Calculations on TaCoCuAl [F-43m, cubic] with PBEsol yield a bulk modulus of 204 GPa.
Calculations on Pd4MgAl3 [Im-3m] with PBEsol yield a bulk modulus of 154 GPa.
Calculations on Cu3TaSSe3 [R3m] with PET-OMat-S+D3(BJ) (machine-learned potential) yield a bulk modulus of 43 GPa.
With SevenNet-l3i5 (machine-learned potential), we obtain for CsKAg2F6 [I422] (remark: doubtful) a bulk modulus of 52 GPa.
Calculations on NbV3O10 [Pm] with PBEsol (remark: doubtful: it relaxed to a cell whose proportions differ from the given one's by over 8%) yield a bulk modulus of 100 GPa.
Calculations on Ca₄In₂O [I4₁/amd, tetragonal] with SevenNet-0 (machine-learned potential) (remark: doubtful: it relaxed to a cell whose proportions differ from the given one's by over 8%) yield a bulk modulus of 42 GPa.
Calculations on Ca₂Ir₂GaSi [P4mm, tetragonal] with PBEsol yield a bulk modulus of 77 GPa.
With PBEsol, we obtain for Ba₂Zn₇Al [P-4m2, tetragonal] a bulk modulus of 50 GPa.
With SevenNet-0 (machine-learned potential), we obtain for Zr2Nb2CN3 [R3m] a bulk modulus of 272 GPa.
With MACE-MPA-0 (machine-learned potential), we obtain for BaNi₂Si [Pmmn, orthorhombic] a bulk modulus of 64 GPa.
Calculations on BaZn₃Ga [I4mm, tetragonal] with PBEsol yield a bulk modulus of 53 GPa.
With PET-MAD-S 1.6 (machine-learned potential), we obtain for Ta₄VMo [P4/mmm, tetragonal] a bulk modulus of 160 GPa.